{"formula": "orthorhombic TaNbO5", "sg": "Amm2, No. 38", "xc": "DFT (PBEsol)", "remark": "doubtful: the cells may differ in a second way, such as a distortion that only some of them made, so their differences needn't come from the stated change", "ΔE vs. P2/m order [meV/atom]": -1.057}
{"formula": "orthorhombic Y2GaAlN4", "sg": "Cmmm, No. 65", "xc": "DFT (PBEsol)", "ΔE vs. P2/m order [meV/atom]": 117.5}
{"formula": "monoclinic ordered PtS0.5Se1.5", "sg": "Pm, No. 6", "case": "Pm order with 33% unlike pairs", "xc": "LAK", "remark": "doubtful: it includes the strain energy of another functional's geometry", "ΔE vs. P2/m order [meV/atom]": 2.552}
{"formula": "monoclinic BiSbTe3", "sg": "P21/m, No. 11", "xc": "r2SCAN+rVV10", "remark": "doubtful: it includes the strain energy of another functional's geometry", "ΔE vs. P2/m order [meV/atom]": -0.905}
{"formula": "monoclinic ZrPtS4", "sg": "P2/c, No. 13", "xc": "DFT (LDA)", "remark": "doubtful: it includes the strain energy of another functional's geometry", "ΔE vs. P2/m order [meV/atom]": -10.41}
{"formula": "rhombohedral PbSnSSe", "sg": "R3m, No. 160", "xc": "BLYP", "remark": "doubtful: it includes the strain energy of another functional's geometry", "ΔE vs. P2/m order [meV/atom]": -7.491}
{"formula": "monoclinic ordered Ta0.5Nb0.5W", "sg": "C2/m, No. 12", "case": "C2/m order with 44% unlike pairs", "xc": "SCAN", "remark": "doubtful: it includes the strain energy of another functional's geometry", "ΔE vs. P2/m order [meV/atom]": -2.463}
{"formula": "monoclinic Hf2ZrC3", "sg": "C2/m, No. 12", "xc": "revTPSS", "remark": "doubtful: it includes the strain energy of another functional's geometry", "ΔE vs. P2/m order [meV/atom]": -1.179}
{"formula": "monoclinic ordered SnS1.5Se0.5", "sg": "Cm, No. 8", "case": "P3m1 order", "xc": "HSEsol", "remark": "doubtful: it includes the strain energy of another functional's geometry", "ΔE vs. P2/m order [meV/atom]": 3.634}
{"formula": "Ge3SiO8", "sg": "Cc", "xc": "MS2", "remark": "doubtful: it includes the strain energy of another functional's geometry", "ΔE vs. P2/m order [meV/atom]": -2.829}
{"formula": "monoclinic ordered Sn0.25Si0.75O2", "sg": "C2/m, No. 12", "case": "C2/m order", "xc": "SevenNet-0+D3(BJ) (machine-learned potential)", "ΔE vs. P2/m order [meV/atom]": 1.133}